First-principles data

orthorhombic Al$_2$Sn$_2$S$_5$ in Pna2$_1$ by r2SCAN → computed electronic band gap E$_g$ in the nonpolar reference state 0.62 eV
hexagonal yttrium manganate in P6$_3$cm by r2SCAN+U → computed electronic band gap E$_g$ in the nonpolar reference state 1.18 eV
trigonal BaInGaF$_6$ in P3m1 by r2SCAN → computed electronic band gap E$_g$ in the nonpolar reference state 2.60 eV